Computed values

Within PBEsol on rescaled r²SCAN geometries, an excess fluorine atom in a-Ru70Ta30 (in one cell, at the highest saddle of the easiest endless path, with nearby atoms Ru 2.06, Ta 2.07, Ru 2.17, Ta 2.61 Å away, without zero-point energy) (remark: not checked against measurements; an unconverged hop may be higher; for H in metallic glasses such barriers are mostly above the measured ones; a learned potential made the glass) is found to have an activation energy Q_p for permeation from gaseous F2 on a per-atom basis of -0.07 eV and a diffusion activation energy of 1.75 eV. Within HISS, substitutional Cl on the O site in amorphous In-Ga-O (In:Ga = 1:5) (mean over sites) (remark: a learned potential made the glass; not checked against measurements; the sites that gave a value needn't be typical) is found to have a Fermi level, counted upwards from the conduction band minimum, at which the ion takes two electrons and parts into a neutral O vacancy and a distant ion (charge +1) of 0.15 eV. bulkward diffusion of N at tetragonal-phase MoSi2(110) (Mo/Si termination) (the most weakly bound atom of an adsorbed layer of 5.6 N atoms/nm² (3 per cell), with the others left on the surface, from its most stable site up to 2.15 Å deep to that 2.15 to 4.3 Å deep) was studied in RPBE on rescaled rev-vdW-DF2 geometries (remark: not checked against measurements; metastable, as a structure with another adatom moved lies lower; not the effective barrier, as the route passes a lower minimum that would trap the atom), where its E_TS − E_IS without zero-point energy equals 2.21 eV. Li on Al's site in wurtzite AlN [P63mc] (net spin 2 μB at charge 0 and 1 μB at charge -1) was studied in HSE06 + one-dimensional multiphonon theory (remark: the carrier changes its orbital on the way; from an extrapolated curve; such values missed their lab check badly, and real capture can be far faster), where its σ_p(T = 300 K) for direct multiphonon capture of a hole at a defect of charge -1 equals 1.3e-14 cm², its σ_p(T = 150 K) for direct multiphonon capture of a hole at a defect of charge -1 equals 2.4e-14 cm², its σ_p(T = 450 K) for direct multiphonon capture of a hole at a defect of charge -1 equals 9.9e-15 cm², its hole trapping coefficient at 300 K via direct multiphonon emission, trap charge state -1 prior to capture equals 1.2e-07 cm³/s and its local Arrhenius activation energy of the cross-section for capturing a hole at charge -1, near 300 K equals -0.02 eV. gaseous RuO2F (name: fluorodioxoruthenium) was studied in CCSD(T)//ωB97X-D3(BJ) (remark: not checked against measurements; this method's vertical and adiabatic electronic energies are in an impossible order, so at least one is poor), where its vertical IE equals 10.86 eV. Within RPBE//rev-vdW-DF2, the reaction SiCl4* → SiCl3* + Cl* on Co/Si-terminated CoSi(100) precovered with 1.9 (Cp) per nm² (1.56 nm² cell) (remark: DFT didn't follow the whole path; the reactant is unbound in this method, so this means little) is found to have a forward activation barrier from the adsorbed reactant of 0.66 eV. Within transition-state theory on RPBE with r²SCAN+rVV10's prefactor, an isolated Cu adatom on strained Al(111) (in-plane ε_xx = ε_yy = −1.5%) (remark: not checked against measurements; only a scale, as the barrier is under 3 kT) is found to have a rate constant k_hop(25 °C) per path, easiest direction of 4.5e+11 s⁻¹, a rate constant k_hop(100 °C) per path, easiest direction of 6.2e+11 s⁻¹, a rate constant k_hop(250 °C) per path, easiest direction of 9e+11 s⁻¹ and a rate constant k_hop(400 °C) per path, easiest direction of 1.1e+12 s⁻¹. Interstitial Zn in 4H-SiC [P63mc] (4H polytype, neutral, averaged over directions) was studied in r²SCAN + T-matrix and Boltzmann transport (remark: this method missed its lab check; rough, as it's largely extrapolated to long waves), where its phonon thermal conductivity at 300 K and a defect density of 1 × 10²¹ cm⁻³ equals 57.0 W/(m·K). Within RPBE//r²SCAN+rVV10, the reaction Mg* + 2 HCl(g) + 2 CH3CN(g) → Mg vacancy holding 2 H + MgCl2(CH3CN)2(g) at a top Mg atom (originally bonded to 5 O) on clean MgO(100) (1.41 nm² cell) (remark: not checked against measurements) is found to have an overall reaction energy, normalised to the number of atoms removed of -0.65 eV. Within DLPNO-CCSD(T)/CBS//B3LYP-D4 plus ωB97M-V/SMD solvation, the Si–Cl bond-breaking reaction of Si(SiH3)3–Cl, a cluster model for Si following halogen-based etching, with OH⁻(aq) (1 further explicit water, etchant at 1 mol/L, direct path with no adduct) (remark: this method missed its lab check; rough, as its top isn't a saddle; with so few waters the barrier may be far off) is found to have a Δ‡G at 25 °C (greatest increase from the reactants or any preceding local minimum) of 32.9 kJ mol⁻¹ and a lg(k/s⁻¹) per bond from Eyring theory at 25 °C and c(etchant) = 1 mol/L of 7.0. Ge_2O≡Ge dangling bond near the Ge(001)/GeO2 interface (0.9 Å into the Ge from interface 1, total charge 0, reaction: Ge-H + NH3 → Ge-NH2 + H2) was studied in RPBE (remark: one path at one site in one model; the bonds that change differ from those named; an end point may not be fully relaxed; may include a change elsewhere in the stack; more than one step, with one saddle converged; not checked against measurements), where its relative energy of the transition structure (zero: neutral passivated defect alone + gaseous NH3) equals 2.62 eV. Within r²SCAN+rVV10, the reaction Si-O + H2 → Si-H + H-O of one molecule with one Si-O bond in Al2SiO5 in the amorphous state (at one 1.61 Å bond picked for a low product, with the attacked Si bonded to 4 O, and the leaving O to 1 Si and 1 Al at an angle of 113° to the bond, in the product) (remark: a learned potential made the glass; other bonds change too) is found to have a Si–O distance for the scissile bond (attacked to departing atom) of 2.95 Å, a Si···H separation of the attacked centre and the guest molecule's attacking atom of 1.46 Å, a H···H distance (attacking atom of the molecule to transferred atom) of 3.14 Å and a leaving O–transferred H separation of 0.96 Å. A Zn atom (bonded to 3 O at 1.90 to 1.94 Å) in amorphous ternary oxide containing gallium and zinc in a mole ratio of 1 to 1 (defect-free, quenched sample 5) was studied in LAK on r²SCAN geometries (remark: such values missed their lab check; a learned potential made the glass), where its ⁶⁷Zn NQCC (C_Q) equals 50.2 MHz. a shorted capacitor of polar (Pca21) HfO2 (001) between Ru(0001) electrodes (8 cation planes thick, hcp Ru strained to fit the film, abrupt single-domain model, polarization counted from cubic fluorite, polarized from bottom to top, with one O moved from the film's outermost layer into the electrode at the top interface, one per 79 Å², neutral cell, planes counted from the interface that the polarization points away from) was studied in r²SCAN+rVV10 (remark: not checked against measurements; the electrode is strained by up to 6.4%), where its local band energy relative to E_F in cation plane 7, with the defect minus without equals -0.32 eV and its local band energy relative to E_F in cation plane 8, with the defect minus without equals -0.20 eV. Within r²SCAN ΔSCF on r²SCAN+rVV10 geometries, a Nb atom (bonded to 5 Cl, and to O of the surface) of intact adsorbed NbCl5 on low-cristobalite SiO2 (101) facet carrying trimethylsilyloxy groups at 2.4/nm² and OH at 2.4/nm² (coverage 0.61 per nm²) (remark: not checked against measurements; one of several forms of this termination; less sure, as electrons probably drifted into a level that the hole pulls down; less sure for a transition metal in a compound) is found to have a Nb 3d5/2 CLS relative to Nb coordinated to 5 Cl in an isolated NbCl5 molecule of -1.74 eV and a Nb 3d5/2 final-state shift (screening part only) vs. Nb bonded to 5 Cl in NbCl5(g) of -1.07 eV. Within DD-RSH-CAM, W at the La position (WLa) in cubic La2O3 [Ia-3] (on the 24d site with 6 O neighbours at a mean 2.45 Å) is found to have a nearest-neighbour distance d_NN of W (neighbour: O), charge 0 of 1.88 Å, a Δr(W) from the lattice site, q = 0 of 0.84 Å, a nearest-neighbour distance d_NN of W (neighbour: O), charge -1 of 1.95 Å, a Δr(W) from the lattice site, q = -1 of 0.92 Å, a nearest-neighbour distance d_NN of W (neighbour: O), charge -2 of 1.96 Å and a Δr(W) from the lattice site, q = -2 of 0.93 Å. Within transition-state theory with Eckart tunneling on ωB97M-V//ωB97X-D3(BJ), the gas-phase ligand exchange Pt(acac)2 + BCl3 → Pt(acac)Cl + BCl2OC(CH3)(CHC(CH3)(O)) (acac: acetylacetonate) (remark: not checked against measurements; the pair may be trapped as a complex) is found to have a log10 rate constant (cm3 molecule-1 s-1, 100 °C, high-P limit) of -18.2, a log10 rate constant (cm3 molecule-1 s-1, 200 °C, high-P limit) of -17.5, a log10 rate constant (cm3 molecule-1 s-1, 300 °C, high-P limit) of -17.0 and a log10 rate constant (cm3 molecule-1 s-1, 400 °C, high-P limit) of -16.7. An H atom (of a hydroxyl; nearest O at 0.973 and 2.23 Å; its O has Ga at 1.86 Å (which has 5 O), In at 2.28 Å (5 O)) at interstitial H (charge +1; as a hydroxyl; nearest metals Ga at 2.5 Å, In at 2.9 Å, In at 2.9 Å, Ga at 3.0 Å and Ga at 3.2 Å) in amorphous ternary oxide containing indium and gallium in a mole ratio of 1 to 2 was studied in r2SCAN (remark: such values missed their lab check, which had only other elements; a learned potential made the glass; the structure isn't a minimum in HSE06), where its nuclear quadrupole coupling constant C_Q of ²H equals 0.272 MHz and its quadrupole asymmetry parameter η equals 0.06. Within HSE06+rVV10 on r²SCAN+rVV10 geometries, one Cd atom on free-standing monolayer InSe with one Se vacancy in the upper face (where it lands from above, in a periodic sheet of 63 atoms) is found to have a highest occupied level relative to vacuum on the atom side of -5.68 eV and a lowest unoccupied level relative to vacuum on the atom side of -4.07 eV. The C-Y pair (CAl–YAl) in corundum (Al2O3) (charge +2, spin 1/2, about C1 symmetry, nucleus: O with 3 Al at 1.82 to 2.01 Å, with the most spin) was studied in PBEsol on HSE06 geometries, where its isotropic ¹⁷O HFCC equals -20.9 MHz, its anisotropic ¹⁷O hyperfine coupling constant b (A∥ = a + 2b) equals -76.1 MHz, its ¹⁷O quadrupolar coupling constant C_Q equals -6.98 MHz and its net unpaired spin inside the atomic Voronoi polyhedron equals 0.483 electrons. Within PBE0-D3(BJ) on r²SCAN+rVV10 geometries, one triplet O2 molecule in SnO2 in the amorphous state (remark: not checked against measurements; a learned potential made the glass; the search can miss sites where the gas takes an electron or reacts) is found to have an energy of solution at the energetically preferred site (w.r.t. the free gas, negative means bound, median of 5 model cells) of 1.25 eV. An O atom (bonded to 2 In, 1 Ga and 1 Zn; 3.48 Å from the defect) at an O vacancy (charge 0; the missing O was bonded to 1 In and 2 Ga; nearest metals In at 1.4 Å, Ga at 1.8 Å, Ga at 2.3 Å, In at 3.5 Å and In at 3.5 Å) in amorphous indium gallium zinc oxide with an atomic ratio of In:Ga:Zn = 3:1:1 was studied in LAK on r²SCAN geometries (remark: such values missed their lab check; a learned potential made the glass; it may ionize in a larger cell), where its ¹⁷O QCC (C_Q) equals 2.99 MHz. aqueous-phase, H2PO4⁻-mediated Si–N hydrolysis of the SiN_x cluster model Si(NHSiH3)3-NH2 (3 further explicit waters, etchant at 1 mol/L, an alternative to the lowest path found, associative path) was studied in PBE0-D3(BJ)/SMD//B3LYP-D4 (remark: this method missed its lab check; ωB97M-V's Si-N barriers are far below those from measured etch rates), where its Δ‡G at 25 °C (greatest increase from the reactants or any preceding local minimum) equals 52.4 kJ mol⁻¹. Vacancy-assisted Li migration in Al2Au [Fm-3m] (on Al's site, paired with a vacancy of Al) was studied in PBEsol on r²SCAN geometries (remark: the same calculation in r2SCAN missed its lab check), where its Q at fixed vacancy concentration equals 0.94 eV. Within r2SCAN, Pt2Si [I4/mmm] (in tension along [100], other stresses relaxed) is found to have a transverse strain along [010] at 9.7% tensile strain of -4.8 %. Within PBEsol, the band of the bend of OH bonded to two Hf (the 4th highest in wavenumber of 4 such; one mode per cell) at the reacting site after the step O-H* + RuCp2 → O-Ru(C5H5)* + CpH on hydroxylated monoclinic HfO2(-111) slab carrying 2.3 bridging and 2.3 terminal OH groups per square nanometer (1.3 nm² cell) (remark: such values missed their lab check in r2SCAN+rVV10; the product may have lower forms) is found to have a harmonic vibrational wavenumber ν̃ of 712 cm^-1. Within LAK on r²SCAN geometries, an O atom (bonded to 3 Ga at 1.86 to 2.11 Å) in amorphous ternary oxide containing gallium and zinc in a mole ratio of 1 to 5 (defect-free, quenched sample 6) (remark: such values missed their lab check; a learned potential made the glass) is found to have a ¹⁷O QCC (C_Q) of 3.68 MHz. The etch step (*N)Si(OH)3 + H2O(g) → *NH + Si(OH)4(g) (H2O breaking the last Si-N back bond; once the site has reacted with 2 H2O) on a-Si3N4 surface model with 4.3 NH2 sites and 4.3 NH sites per nm² (at the Si that starts bonded to O at 1.63, O at 1.64, O at 1.64 and N at 1.71 Å, whose 1.71 Å bond breaks, 1.16 nm² cell) was studied in HSE06-D3(BJ)//r²SCAN+rVV10 (remark: not checked against measurements; one patch of a glass that a learned potential made; one site of one small amorphous model; the surface is metastable, as it has a lower form), where its initial-state adsorption energy E_ad (negative for binding) equals -0.61 eV. Within PBE0-D3(BJ)/SMD//B3LYP-D4, Si–N bond scission by aqueous HF/HCl in the SiN_x model cluster Si(NH2)F2-NHSiH3 (3 further explicit waters, etchant at 1 mol/L, its parts already together, associative path) (remark: this method missed its lab check; in ωB97M-V/SMD it lies below a neighboring minimum, so is no barrier from that side) is found to have a TS3 free energy referenced to the free reactants (Si-O bond making, 25 °C) of -39.8 kJ mol⁻¹. a single palladium adatom at a close-packed step of Ni(100) was studied in r²SCAN+rVV10, where its ΔE(terrace → step foot) equals -0.376 eV. Within PBEsol, calcium-doped ZnO, hexagonal BN-like polymorph with planarity enforced, 25% cation-site doping (clamped to the wurtzite phase's (0001) plane at 0% biaxial strain, one quasi-random Zn36Ca12O48 cell) (remark: not checked against measurements) is found to have a film energy relative to the wurtzite-type film of 165.8 meV per formula unit. Cl replacing Co at the coincidence-site interface joining the (001) face of B20 CoSi to the (0001) face of Ru (one solute atom per 0.96 nm², matched at 5:15 surface cells, rotated by 11.6°, Ru strained by 2.5% and -1.4%) was studied in PBEsol (remark: the same calculation in r2SCAN missed its lab check; an idealized interface, with no sites tried inside the Ru; the interface was relaxed in a higher electronic state; the conductor would break within itself first), where its Δ(2γ_int) per solute atom in the Rice-Wang model, solute on the Ru fracture surface (negative = embrittling) equals -4.98 eV.